First-principles data

Within RPBE//rev-vdW-DF2, NbCl5/NbSi2(10-12) (Si termination, CH3 precoverage 6.5 nm⁻²) (cell cross-section 1.53 nm^2) (remark: the same calculation in rev-vdW-DF2 missed its lab check on clean surfaces; the surface itself rearranges; includes a transfer of charge that depends on the cell, and is probably overstated; it may split as it lands; may include a further rebuilding of the surface; the clean surface was searched harder than the layer; it binds differently on the clean surface) is found to have a shift in adsorption energy vs. the clean surface (positive if weaker) of 0.77 eV.

Within optB88-vdW//rev-vdW-DF2, CH3CHOH adsorbate on Ru(0001) predosed with 1.3 dmpd per square nanometre (1.59 nm² cell, dmpd: 2,4-dimethylpentadienyl) (remark: the same calculation in rev-vdW-DF2 missed its lab check on clean surfaces; the clean surface's cell may differ in width) is found to have a shift in adsorption energy vs. the clean surface (positive if weaker) of 0.13 eV.

Within r²SCAN+rVV10//rev-vdW-DF2, CoCp2 adsorbed on Co/Si-terminated CoSi(100) precovered with 5.1 CH3 per nm² (cell cross-section 1.56 nm^2) (remark: the same calculation in rev-vdW-DF2 missed its lab check on clean surfaces; the energy of spin polarization is rev-vdW-DF2's; the slab's lower magnetic state isn't used) is found to have a shift in adsorption energy vs. the clean surface (positive if weaker) of 0.69 eV.

Within rev-vdW-DF2, O2 adsorbed on Rh(211) precovered with 1.7 hfac per nm² (1.78 nm² cell, hfac: hexafluoroacetylacetonate) (remark: this method missed its lab check on clean surfaces; an adsorbed state may be short-lived; it may split as it lands; the layer has a lower arrangement that the search missed; the search may have missed a lower arrangement of the layer; the clean surface's cell may differ in width) is found to have a shift in adsorption energy vs. the clean surface (positive if weaker) of 0.19 eV.